First-principles data

We ran transition-state theory with Eckart tunneling on ωB97M-V//ωB97X-D3(BJ) on the exchange reaction SiH₂Cl₂(g) + SiH₃N(CH₃)₂(g) → SiHCl₂N(CH₃)₂(g) + SiH₄(g) (remark: not checked against measurements; part of the path wasn't followed, so the barrier may be higher) and found that its decadic logarithm of the fraction of reactive collisions in the infinite-pressure limit at 100 °C is -16.7, its decadic logarithm of the fraction of reactive collisions in the infinite-pressure limit at 200 °C is -14.6, its decadic logarithm of the fraction of reactive collisions in the infinite-pressure limit at 300 °C is -13.1 and its decadic logarithm of the fraction of reactive collisions in the infinite-pressure limit at 400 °C is -12.1.
We ran transition-state theory with Eckart tunneling on ωB97M-V//ωB97X-D3(BJ) on the gas-phase protolysis Ru(EtCp)(dmpd) + N2H4 → Ru(NH2NH)(dmpd) + EtCpH (EtCpH: 1-ethylcyclopentadiene, dmpd: 2,4-dimethylpentadienyl) (remark: this method missed its lab check on rates; part of the path wasn't followed, so the barrier may be higher) and found that its decadic logarithm of the fraction of reactive collisions in the infinite-pressure limit at 100 °C is -29.0, its decadic logarithm of the fraction of reactive collisions in the infinite-pressure limit at 200 °C is -24.2, its decadic logarithm of the fraction of reactive collisions in the infinite-pressure limit at 300 °C is -21.0 and its decadic logarithm of the fraction of reactive collisions in the infinite-pressure limit at 400 °C is -18.8.
We ran transition-state theory with Eckart tunneling on ωB97M-V//ωB97X-D3(BJ) on the gas-phase abstraction pathway from PtCl₂(CO)₂ + H to PtCl(CO)₂ + HCl (remark: not checked against measurements; in ωB97M-V at 300 °C it's limited by collisions, so only an upper bound; overstated, as the saddle lies below the reactants; strong spin-orbit coupling is left out) and found that its decadic logarithm of the fraction of reactive collisions in the infinite-pressure limit at 100 °C is 0.0, its decadic logarithm of the fraction of reactive collisions in the infinite-pressure limit at 200 °C is 0.0, its decadic logarithm of the fraction of reactive collisions in the infinite-pressure limit at 300 °C is 0.0 and its decadic logarithm of the fraction of reactive collisions in the infinite-pressure limit at 400 °C is 0.0.
We ran transition-state theory with Eckart tunneling on ωB97M-V//ωB97X-D3(BJ) on the bimolecular gas-phase addition step HCl + RuOF₄ → Ru(OH)ClF₄ (remark: not checked against measurements; spin-contaminated; needs a change of spin, so may be far slower; may be far slower at low pressure) and found that its common logarithm of the high-pressure-limit reaction probability per collision at 100 °C on the triplet potential energy surface is -20.4, its common logarithm of the high-pressure-limit reaction probability per collision at 200 °C on the triplet potential energy surface is -16.7, its common logarithm of the high-pressure-limit reaction probability per collision at 300 °C on the triplet potential energy surface is -14.3 and its common logarithm of the high-pressure-limit reaction probability per collision at 400 °C on the triplet potential energy surface is -12.5.
When the gas-phase reaction MoOCl4 + SiCl(OSiH3)3 → Mo(OSi(OSiH3)3)Cl5 (second reactant: a molecular model of a chloride; surface modeled: silica) is calculated with transition-state theory with Eckart tunneling on ωB97M-V//ωB97X-D3(BJ) (remark: not checked against measurements), the decadic logarithm of the fraction of reactive collisions in the infinite-pressure limit at 100 °C is -25.4, the decadic logarithm of the fraction of reactive collisions in the infinite-pressure limit at 200 °C is -21.7, the decadic logarithm of the fraction of reactive collisions in the infinite-pressure limit at 300 °C is -19.2 and the decadic logarithm of the fraction of reactive collisions in the infinite-pressure limit at 400 °C is -17.5.
When the reaction [C4H9S]* + MoO2Cl2 → Cl* + [C4H9S]MoO2Cl at a full inhibitor layer of butanethiol (bound by BuSH + OH* → C4H9S* + H2O; 3.0 per nm²), less one molecule per cell, on hydroxylated monoclinic ZrO2(-111), with 4.5 bridging OH per nm² (1.33 nm² cell, gas at 10 Pa) is calculated with transition-state theory on rev-vdW-DF2//r2SCAN+rVV10 (remark: not checked against measurements; no saddle was found; the products lie above the transition state; with estimated vibrations), the log10 of the probability of reaction per gas-surface collision at 400 °C is -0.1.
When the exchange reaction MoO₂I₂(g) + SiH₂Cl₂(g) → MoO₂ClI(g) + SiH₂ClI(g) is calculated with transition-state theory with Eckart tunneling on ωB97M-V//ωB97X-D3(BJ) (remark: not checked against measurements), the decadic logarithm of the fraction of reactive collisions in the infinite-pressure limit at 100 °C is -20.7, the decadic logarithm of the fraction of reactive collisions in the infinite-pressure limit at 200 °C is -17.5, the decadic logarithm of the fraction of reactive collisions in the infinite-pressure limit at 300 °C is -15.4 and the decadic logarithm of the fraction of reactive collisions in the infinite-pressure limit at 400 °C is -14.0.
When the gas-phase abstraction Ru(CH2CHCHCH2)(PhEt) + Cl → Ru(cyclo[C(CH2CH2)CHCHCHCHCH])(CH2CHCHCH2) + HCl (PhEt: ethylbenzene) is calculated with transition-state theory with Eckart tunneling on ωB97M-V//ωB97X-D3(BJ) (remark: not checked against measurements; the pair may be trapped as a complex), the decadic logarithm of the fraction of reactive collisions in the infinite-pressure limit at 100 °C is -1.7, the decadic logarithm of the fraction of reactive collisions in the infinite-pressure limit at 200 °C is -2.0, the decadic logarithm of the fraction of reactive collisions in the infinite-pressure limit at 300 °C is -2.2 and the decadic logarithm of the fraction of reactive collisions in the infinite-pressure limit at 400 °C is -2.3.
When the reaction CoCp(CO)2 → Co(C5H5)(CO)* + CO* (CoCp(CO)2 = dicarbonyl(cyclopentadienyl)cobalt) at a full inhibitor layer of acetylacetone (enol) (bound by Hacac → C5H7O2* + ½ H2; 2.5 per nm²), less one molecule per cell, on bare ruthenium(0001) (1.57 nm² periodic slab, gas held at 10 Pa) is calculated with transition-state theory on rev-vdW-DF2//r2SCAN+rVV10 (remark: not checked against measurements; from a constrained structure, not a true saddle; with estimated vibrations), the log10 of the probability of reaction per gas-surface collision at 250 °C is 0.0.
We ran transition-state theory on rev-vdW-DF2//r2SCAN+rVV10 on the reaction [C2H3O2]* + Mo(C6H6)2 → [C2H3O2]Mo(C6H6)* + C6H6 at a full inhibitor layer of acetic acid (bound by AcOH → C2H3O2* + ½ H2; 5.6 per nm²), less one molecule per cell, on TiN (100), bare (1.78 nm² periodic slab, gas held at 10 Pa) (remark: not checked against measurements; a structure isn't fully relaxed; from a constrained structure, not a true saddle; with estimated vibrations) and found that its log10 of the probability of reaction per gas-surface collision at 250 °C is -30.6.
When the gas-phase reaction SiCl3(CH2CH2CH3) + cyclo[CH2SiH2CH2SiH2] → SiCl2(CH2CH2CH3)(CH2SiH2CH2SiH2Cl) (second reactant: a molecular model of a carbosilane ring of two Si; surface modeled: a low-k organosilicate) is calculated with transition-state theory with Eckart tunneling on ωB97M-V//ωB97X-D3(BJ) (remark: not checked against measurements), the decadic logarithm of the fraction of reactive collisions in the infinite-pressure limit at 100 °C is -31.0, the decadic logarithm of the fraction of reactive collisions in the infinite-pressure limit at 200 °C is -25.9, the decadic logarithm of the fraction of reactive collisions in the infinite-pressure limit at 300 °C is -22.5 and the decadic logarithm of the fraction of reactive collisions in the infinite-pressure limit at 400 °C is -20.1.
We ran transition-state theory with Eckart tunneling on ωB97M-V//ωB97X-D3(BJ) on the gas-phase reaction MoF6 + cyclo[NHSiH2NHSiH2] → Mo(cyclo[NSiH2NHSiH2])F5 + HF (second reactant: a molecular model of a silazane ring of two Si; surface modeled: silicon nitride) (remark: not checked against measurements; a structure keeps a stray imaginary mode) and found that its decadic logarithm of the fraction of reactive collisions in the infinite-pressure limit at 100 °C is -13.8, its decadic logarithm of the fraction of reactive collisions in the infinite-pressure limit at 200 °C is -12.1, its decadic logarithm of the fraction of reactive collisions in the infinite-pressure limit at 300 °C is -10.9 and its decadic logarithm of the fraction of reactive collisions in the infinite-pressure limit at 400 °C is -10.0.
When the gas-phase reaction Hf(CH3)2Cp2 + B(OH)(OSiH3)2 → Hf(OB(OSiH3)2)(CH3)2Cp + CpH (second reactant: a molecular model of boron's hydroxyl; surface modeled: silica) is calculated with transition-state theory with Eckart tunneling on ωB97M-V//ωB97X-D3(BJ) (remark: not checked against measurements; part of the path wasn't followed, so the barrier may be higher), the decadic logarithm of the fraction of reactive collisions in the infinite-pressure limit at 100 °C is -17.6, the decadic logarithm of the fraction of reactive collisions in the infinite-pressure limit at 200 °C is -15.4, the decadic logarithm of the fraction of reactive collisions in the infinite-pressure limit at 300 °C is -14.0 and the decadic logarithm of the fraction of reactive collisions in the infinite-pressure limit at 400 °C is -12.9.
We ran transition-state theory with Eckart tunneling on ωB97M-V//ωB97X-D3(BJ) on the gas-phase ligand exchange MoO2Br2 + Si2H6 → MoH(O)2Br + SiH3SiH2Br (remark: not checked against measurements) and found that its decadic logarithm of the fraction of reactive collisions in the infinite-pressure limit at 100 °C is -20.6, its decadic logarithm of the fraction of reactive collisions in the infinite-pressure limit at 200 °C is -17.3, its decadic logarithm of the fraction of reactive collisions in the infinite-pressure limit at 300 °C is -15.2 and its decadic logarithm of the fraction of reactive collisions in the infinite-pressure limit at 400 °C is -13.7.
We ran transition-state theory with Eckart tunneling on ωB97M-V//ωB97X-D3(BJ) on the gas-phase ligand exchange MoO2(acac)2 + AlH3 → MoH(O)2(acac) + AlH2(acac) (acac: acetylacetonate) (remark: not checked against measurements; in ωB97M-V at 300 °C it's limited by collisions, so only an upper bound; overstated, as the saddle lies below the reactants; a second search found a slower path, over a saddle) and found that its decadic logarithm of the fraction of reactive collisions in the infinite-pressure limit at 100 °C is 0.0, its decadic logarithm of the fraction of reactive collisions in the infinite-pressure limit at 200 °C is 0.0, its decadic logarithm of the fraction of reactive collisions in the infinite-pressure limit at 300 °C is -0.1 and its decadic logarithm of the fraction of reactive collisions in the infinite-pressure limit at 400 °C is -0.6.
When the gas-phase protolysis TiBr4 + (CH3)3CNH2 → Ti((CH3)3CNH)Br3 + HBr is calculated with transition-state theory with Eckart tunneling on ωB97M-V//ωB97X-D3(BJ) (remark: this method missed its lab check on rates), the decadic logarithm of the fraction of reactive collisions in the infinite-pressure limit at 100 °C is -12.4, the decadic logarithm of the fraction of reactive collisions in the infinite-pressure limit at 200 °C is -11.0, the decadic logarithm of the fraction of reactive collisions in the infinite-pressure limit at 300 °C is -10.0 and the decadic logarithm of the fraction of reactive collisions in the infinite-pressure limit at 400 °C is -9.3.